Dissolved Pt in V₂N (P-31m) (chemical potentials bounded by the elemental phases or spontaneous vacancy formation, competing compounds not considered) was studied in PBEsol on r²SCAN geometries (remark: the same calculation in r2SCAN missed its lab check), where its equilibrium activation energy of diffusion by V vacancies, from its most stable site (V-rich) equals 5.25 eV and its equilibrium activation energy of diffusion by V vacancies, from its most stable site (N-rich) equals 3.56 eV.